Crystal, Case, Method, Remark, Result
a-HfO2 on monolayer WSe2, "interstitial H (charge -1; 6.6 Å into the amorphous HfO2 from the interface; nearest its centre are H at 0.0 Å, Hf at 1.9 Å and Hf at 2.0 Å) in a stack", PBEsol on HSE06+D3(BJ) geometries, atoms' shifts narrowly missed their lab check; one small model of the interface; includes a wider rearrangement of the stack, "initial-state Hf 4f binding-energy shift caused by the defect (one atom 1.9 Å from the defect's centre) -0.70 eV; initial-state Hf 4f binding-energy shift caused by the defect (one atom 2.0 Å from the defect's centre) -0.24 eV; initial-state O 1s binding-energy shift caused by the defect (one atom 2.1 Å from the defect's centre) -0.37 eV; initial-state O 1s binding-energy shift caused by the defect (mean over 2 atoms 2.3 Å from the defect's centre, the lower in value of 2 sorts there) -0.21 eV; initial-state O 1s binding-energy shift caused by the defect (one atom 2.3 Å from the defect's centre, the higher in value of 2 sorts there) -0.09 eV; initial-state O 1s binding-energy shift caused by the defect (mean over 2 atoms 2.7 Å from the defect's centre, the lower in value of 2 sorts there) -0.07 eV"
(001)-oriented monoclinic HfO2 on amorphous SiO2, "interstitial H (charge -1; 4.2 Å into the monoclinic HfO2 from the interface; nearest its centre are H at 0.0 Å, Hf at 2.1 Å and Hf at 2.1 Å) in a stack", PBEsol on HSE06 geometries, atoms' shifts narrowly missed their lab check; one small model of the interface, initial-state Hf 4f binding-energy shift caused by the defect (one atom 3.2 Å from the defect's centre) -0.08 eV